Simulation summary

Q: What does HSE06@PBE give for a Cd₂MgSeTe₂(11-20) slab [P3m1, no. 156] (film 4.5 angstroms in thickness)?
A: The valence band maximum below the vacuum level is 6.2 eV.

Q: What does revPBE give for the (100) surface of CuSe2 [Pnnm] (10.1 Å film)?
A: The electronic DOS in a window of about ±0.2 eV centered on the Fermi energy is 0.621 states/eV per atom.

Task: estimate the DFT (LDA) result for a zinc substitutional on tin in intermetallic Cu₃Sn [P6₃/mmc, no. 194] (1 out of 6) (remark: doubtful: it includes the strain energy of another functional's geometry).
Answer: substitutional energy 0.0 eV

Q: What does DFT-PBE give for a zirconium dodecaboride(001) slab [Fm-3m, no. 225] (film 11.1 angstroms in thickness) (remark: doubtful: it includes the strain energy of another functional's geometry)?
A: The surface energy is 3.8 J m⁻².

Q: What does DFT-r2SCAN give for a neutral vacant barium site in matlockite-type BaFCl (supercell of 24 atoms)?
A: The total spin magnetic moment of the cell is 2 μ_B and the maximum site-projected spin moment is 0.284 μ_B.

Q: What does DFT-r2SCAN give for CuO [P42/mmc]?
A: The electronic DOS in a window of about ±0.4 eV centered on the Fermi energy is 0.561 states/eV per atom.

Task: estimate the DFT-PBE result for a Si₃C₂Ge(100) slab [Imm2, no. 44] (film 9.4 angstroms in thickness) (remark: doubtful: it includes the strain energy of another functional's geometry).
Answer: surface energy 1.3 J m⁻²

Task: estimate the DFT-PBEsol result for the (110) surface plane of hafnium platinum silicide HfPtSi [Pnma, no. 62] (film 8.3 angstroms in thickness).
Answer: surface energy 2.4 J m⁻²

Task: estimate the DFT-r2SCAN result for a rutile vanadium dioxide(001) slab (film 4.3 angstroms in thickness).
Answer: calculated band-gap energy 0.2 eV
Experimentally, bulk VO2 (phase not stated) has a band gap of 0.67 eV (semiconducting state, below transition).

Q: What does DFT-PBE give for B3 aluminum antimonide (remark: doubtful)?
A: The direction-averaged optical dielectric constant is 12.16 and the long-wavelength refractive index n∞ averaged over polarisation directions is 3.487.
Experimentally, it has an electronic permittivity of 9.88 (cubic) and a refractive index of 3.4 (zincblende, at 785 nm).

Task: estimate the PBE+D3(BJ) result for a free-standing 2D crystal of ZnPS₃ [C2/m, no. 12] (1 monolayer).
Answer: cleaving energy 0.3 J m⁻²

Task: estimate the PW91 result for a GeSiO₄(001) slab [P-42₁m, no. 113] (film 11.1 angstroms in thickness).
Answer: valence band maximum below the vacuum level 6.3 eV

Q: What does DFT-r2SCAN give for a neutral vacant scandium site (site 1 of 2) in scandium aluminum nitride Sc₃AlN₄ [C2/m, no. 12] (pure-element reservoirs, 32-atom supercell)?
A: The defect formation enthalpy ΔHf is 9.6 eV.

Task: estimate the PBE+D3(BJ) result for In₂SeS [R3m, no. 160].
Answer: lowest optical-branch frequency at the BZ center (negative for an imaginary mode) 42.00 cm⁻¹

Q: What does SevenNet-l3i5 (machine-learned potential) give for neutral interstitial lanthanum in intermetallic LaPb₃ [P4/mmm, no. 123] (La-rich chemical potentials, 32 atoms per supercell, biaxial ε∥ = +1% in (001))?
A: The defect formation enthalpy ΔHf is 0.9 eV.

Task: estimate the DFT (LDA) result for a free-standing 2D crystal of 2H-tin disulfide [P-3m1, no. 164] (3 ML).
Answer: calculated minimum direct band gap 1.467 eV
As measured, bulk SnS2 (CdI2 type (C6), P-3m1) has a smallest direct gap of 2.88 eV (direct transition, optical absorption).

Task: estimate the r2SCAN+rVV10 result for an intermetallic BaHgPb(001) slab [C2/m, no. 12] (film 18.3 angstroms in thickness).
Answer: work function 2.9 eV

Q: What does r2SCAN+rVV10 give for a free-standing 2D crystal of alpha-tin monoxide (1 monolayer)?
A: The valence band maximum below the vacuum level is 5.7 eV.
In the lab, SnO (P4/nmm) shows an ionisation energy of 4.65 eV (film, p-type, measured in air, photoelectron spectroscopy in air).

Task: estimate the DFT-PBEsol result for neutral antisite chlorine on the phosphorus sublattice in Cd₂PCl [R3m, no. 160] (pure-element reservoirs, 28-atom supercell).
Answer: defect formation enthalpy ΔHf -1.7 eV

Task: estimate the PBE+D3(BJ) result for a free-standing 2D crystal of tungsten molybdenum sulfide WMo₂S₆ [Cm, no. 8] (2 ML).
Answer: cleaving energy 0.6 J m⁻²

Task: estimate the PET-OMAD-S (machine-learned potential) result for the indium aluminum nitride InAlN₂ [R-3m, no. 166].
Answer: atomic volume 10 Å³/atom

Task: estimate the rVV10 result for the scandium vanadium bromide ScVBr₆ [P-31m, no. 162].
Answer: maximum site-projected spin moment 1.740 μ_B

Task: estimate the DFT (LDA) result for a hafnium substitutional on yttrium in lanthanum yttrium arsenide La₃YAs₄ [I4/mmm, no. 139] (1 out of 4).
Answer: electronic DOS in a window of about ±0.4 eV centered on the Fermi energy 0.161 states/eV per atom

Q: What does LAK give for a neutral vacant oxygen site (next to 2 Sc and 1 Ta) in scandium tantalate [Cmmm, no. 65] (pure-element reservoirs, 24-atom supercell) (remark: doubtful: it includes the strain energy of another functional's geometry)?
A: The defect formation enthalpy ΔHf is 7.3 eV.

Q: What does EAM (force field) give for CoCuAl2 [Cmme] (remark: doubtful: it relaxed to a cell whose proportions differ from the given one's by over 8%)?
A: The atomic volume is 14 Å³/atom.

Q: What does r2SCAN+D3(BJ) give for W substituting for Mo in 2H-MoSe2 [P63/mmc] (1 in 8)?
A: The cell parameter a is 3.302 angstrom, the length of lattice vector c is 13.01 angstrom, the average distance from the dopant site to its 6 nearest neighbors is 2.526 angstrom and the relative change in volume per atom is 0.066 %.

Q: What does DFT-PBEsol give for a sheet of Al2BN3?
A: The nearest-neighbor distance averaged over all atoms is 1.579 angstrom, the height difference Δz between the highest and lowest atoms is 0.000 angstrom, the cell parameter a is 5.054 angstrom, the mean B–neighbor distance (3 nearest neighbors) is 1.466 angstrom and the mean Al–neighbor distance (3 nearest neighbors) is 1.804 angstrom.

Q: What does DFT-HSE06 give for the (11-20) surface of Zn5SeTe4 [R3m] (8.5 Å film)?
A: The calculated minimum direct band gap is 2.675 eV.

Q: What does DFT-PBE give for an intermetallic Fe₃Co₂Ni(100) slab [Cmmm, no. 65] (film 3.8 angstroms in thickness)?
A: The electronic DOS in a window of about ±0.2 eV centered on the Fermi energy is 0.880 states/eV per atom, the spin polarization near the Fermi level is -64.81 % and the maximum site-projected spin moment is 3.001 μ_B.

Task: estimate the DFT-PBEsol result for a GaAl₄P₃As₂(100) slab [Imm2, no. 44] (film 7.9 angstroms in thickness).
Answer: valence band maximum below the vacuum level 5.5 eV

Task: estimate the DFT-PBEsol result for a neutral vacant selenium site in Cd₂SSe [R-3m, no. 166] (pure-element reservoirs, 28-atom supercell).
Answer: defect formation enthalpy ΔHf 1.5 eV

Q: What does PET-OMat-S+D3(BJ) (machine-learned potential) give for GeAsSe [Pnna, no. 52]?
A: The enthalpy of formation is -0.1 eV atom⁻¹.